Calculated properties

| Formula | Space group | Theory | Energy of formation [eV per atom] |
|---|---|---|---|
| InBaH$_{3}$ | Pm-3m | DFT (r2SCAN) | -0.1 |
| Nb6CN5 | C2/m | PET-OMAD-S (machine-learned potential) | -1.1 |